W6Mo [Fmmm], (010) surface plane, 8.9 Å film
functional: DFT-HSE06
computed bandgap energy: 0.00 eV

Ag5Ga4 [I4/mmm], (110) surface plane, 7.0 Å film
functional: DFT-HSE06
computed bandgap energy: 0.00 eV

AgCu6 [Immm]
functional: SG4
computed bandgap energy: 0.00 eV

AgGaTe2 [P21/c]
functional: SOGGA
computed bandgap energy: 0.41 eV
lab value: AgGaTe2 (chalcopyrite, I-42d): band gap 1.32 eV (298 K, direct)

ScHf4Rh5 [P4/mmm], (110) surface plane, 6.9 Å film
functional: DFT-r2SCAN
computed bandgap energy: 0.00 eV

Na2ZnPH [P21/m], (100) surface plane, 12.0 Å film
functional: HSE12
computed bandgap energy: 1.76 eV

Pb3Zn2S2Te3 [Cm], (010) surface plane, 6.1 Å film
functional: DFT-HSE06
computed bandgap energy: 0.82 eV

MoSi2-type Au2Al, (100) surface plane, 6.7 Å film
functional: HISS
computed bandgap energy: 0.00 eV
lab value: bulk Au2Al (phase not stated): band gap 0 eV (metallic, no gap)

RhPdBi4 [P4/mmm], (101) surface plane, 3.9 Å film
functional: DFT-HSE06
computed bandgap energy: 0.00 eV

Na3AuO2 [P42/mnm], (100) surface, 14.5 Å film
functional: DFT-HSE06
computed bandgap energy: 2.60 eV

α-HoSF
functional: HSE12s
computed bandgap energy: 2.09 eV

MnGaGe [P4/nmm]
functional: PBEsol+DMFT
computed bandgap energy: 0.00 eV

ZrTiSi2O8 [I-4m2]
functional: LAK
computed bandgap energy: 3.06 eV

CsRbInBr5 [Pmmm]
functional: DFT-r2SCAN
computed bandgap energy: 2.25 eV

Cd4ZnHgS3Te3 [Cm]
functional: PBE0
computed bandgap energy: 1.32 eV

MnPdTe4 [C2/m]
functional: PBEsol+DMFT
computed bandgap energy: 0.00 eV